At the r²SCAN+rVV10 level, RbCdBO$_3$ (P2$_1$3) shows a shear elastic modulus of 11 GPa and a Young's modulus of 32 GPa.
According to r2SCAN meta-GGA, Nb4AlSb2 (I4/mcm) has a shear elastic modulus of 79 GPa and a Young's modulus of 197 GPa.